Simulation summary

Compound & System & Theory & Remark & Result \\
\hline
amorphous In-Ga-Zn oxide (In:Ga:Zn = 1:4:1) & O atom (bonded to 1 In and 2 Ga at 1.85 to 2.21 Å), defect-free, quenched sample 7 & HSE06 on r²SCAN geometries & such values missed their lab check; a learned potential made the glass & ¹⁷O quadrupole coupling constant (C_Q) 5.58 MHz \\
amorphous InGaO_x (In/Ga = 1/5) & O atom (bonded to 1 In and 3 Ga at 1.90 to 2.26 Å), defect-free, quenched sample 7 & HSE06 on r²SCAN geometries & such values missed their lab check; a learned potential made the glass; the sign means little, as η is near 1 & ¹⁷O quadrupole coupling constant (C_Q) 2.56 MHz \\
amorphous In-Ga oxide (In:Ga = 1:2) & O atom (bonded to 1 In and 2 Ga; 3.56 Å from the defect) at an O vacancy holding one H (charge -1; as H on metal; the missing O was bonded to 1 In and 2 Ga; nearest metals Ga at 1.6 Å, In at 1.7 Å, Ga at 2.1 Å, Ga at 3.2 Å and Ga at 3.8 Å) & r2SCAN meta-GGA & such values missed their lab check; a learned potential made the glass; metals trap two of the electrons, and in HSE06 such forms are almost never as stable as charge +1 & ¹⁷O quadrupole coupling constant (C_Q) 5.05 MHz; η (EFG) 0.35 \\
a-InGaZnO4 (cooling rate 3 K/ps) & O atom (bonded to 1 In, 2 Ga and 1 Zn; 3.07 Å from the defect) at an O vacancy holding one H (charge -1; as H on metal; the missing O was bonded to 3 Ga; nearest metals Ga at 1.7 Å, Ga at 2.0 Å, Ga at 2.2 Å, Ga at 3.0 Å and Zn at 3.3 Å) & HSE06 on r²SCAN geometries & such values missed their lab check; a learned potential made the glass; metals trap two of the electrons, and in HSE06 such forms are almost never as stable as charge +1 & ¹⁷O quadrupole coupling constant (C_Q) -3.61 MHz \\
amorphous In-Ga-Zn-O (In:Ga:Zn = 3:1:1) & O atom (bonded to 1 In, 1 Ga and 1 Zn; 3.61 Å from the defect) at an O vacancy holding two H (charge 0; as two H on metals; the missing O was bonded to 2 In and 1 Ga; nearest metals In at 1.8 Å, Ga at 2.0 Å, In at 2.9 Å, Zn at 3.1 Å and In at 3.3 Å) & HSE06 on r²SCAN geometries & such values missed their lab check; a learned potential made the glass; includes a lasting rearrangement of the glass & ¹⁷O quadrupole coupling constant (C_Q) 5.50 MHz \\
amorphous In-Ga-Zn-O (In:Ga:Zn = 3:2:1) & O atom (bonded to 2 Ga and 1 Zn; 2.72 Å from the defect) at an O vacancy (charge 0; the missing O was bonded to 1 Ga and 3 Zn; nearest metals Zn at 1.6 Å, Ga at 1.7 Å, Zn at 2.3 Å, Zn at 2.5 Å and In at 3.2 Å) & LAK on r²SCAN geometries & such values missed their lab check; a learned potential made the glass & ¹⁷O quadrupole coupling constant (C_Q) 4.66 MHz \\
amorphous-phase In2O3 & O atom (bonded to 4 In; to 3 In without the defect; 3.74 Å from the defect) at interstitial H (charge -1; as a hydroxyl; nearest metals In at 2.6 Å, In at 2.7 Å, In at 2.9 Å, In at 3.2 Å and In at 3.2 Å) & HSE06 on r²SCAN geometries & such values missed their lab check; a learned potential made the glass; metals trap two of the electrons, and in HSE06 such forms are almost never as stable as charge +1; includes a lasting rearrangement of the glass & ¹⁷O quadrupole coupling constant (C_Q) 4.35 MHz \\
amorphous In-Ga-Zn-O (In:Ga:Zn = 2:3:1) & O atom (bonded to 1 In, 2 Ga and 1 Zn; 3.10 Å from the defect) at interstitial H (charge -1; as a hydroxyl; nearest metals Ga at 2.6 Å, Ga at 2.6 Å, Ga at 2.8 Å, Ga at 3.4 Å and Zn at 3.4 Å) & r2SCAN meta-GGA & such values missed their lab check; a learned potential made the glass; it may ionize in a larger cell; metals trap two of the electrons, and in HSE06 such forms are almost never as stable as charge +1 & ¹⁷O quadrupole coupling constant (C_Q) -2.33 MHz; η (EFG) 0.54 \\
amorphous InZnO_x (In/Zn = 2/1) & O atom (bonded to 3 In and 1 Zn; 3.03 Å from the defect) at interstitial H (charge -1; as a hydroxyl; nearest metals In at 2.4 Å, In at 2.7 Å, In at 2.7 Å, In at 3.3 Å and In at 3.4 Å) & LAK on r²SCAN geometries & such values missed their lab check; a learned potential made the glass; it may ionize in a larger cell; metals trap two of the electrons, and in HSE06 such forms are almost never as stable as charge +1 & ¹⁷O quadrupole coupling constant (C_Q) 2.67 MHz \\
amorphous In-Ga-Zn-O (In:Ga:Zn = 2:1:2) & O atom (bonded to 1 In, 1 Ga and 1 Zn; to 2 In, 1 Ga and 1 Zn without the defect; 3.13 Å from the defect) at interstitial H (charge -1; as a hydroxyl; nearest metals Zn at 2.6 Å, Zn at 2.7 Å, In at 2.7 Å, Ga at 3.0 Å and Zn at 3.2 Å) & HSE06 on r²SCAN geometries & such values missed their lab check; a learned potential made the glass; it may ionize in a larger cell; metals trap two of the electrons, and in HSE06 such forms are almost never as stable as charge +1; includes a lasting rearrangement of the glass & ¹⁷O quadrupole coupling constant (C_Q) 3.57 MHz \\
amorphous In-Ga-Zn-O (In:Ga:Zn = 5:1:3) & O atom (bonded to 2 In and 2 Zn; 3.85 Å from the defect) at an O vacancy holding two H (charge +2; as one H on metal and a hydroxyl; the missing O was bonded to 2 In and 2 Zn; nearest metals In at 1.9 Å, Zn at 2.1 Å, Zn at 2.2 Å, In at 2.6 Å and Zn at 3.7 Å) & LAK on r²SCAN geometries & such values missed their lab check; a learned potential made the glass & ¹⁷O quadrupole coupling constant (C_Q) -1.81 MHz \\
amorphous GaZnO_x (Ga/Zn = 1/1) & O atom (bonded to 3 Zn at 1.90 to 1.93 Å), defect-free, quenched sample 6 & HSE06 on r²SCAN geometries & such values missed their lab check; a learned potential made the glass & ¹⁷O quadrupole coupling constant (C_Q) 3.44 MHz \\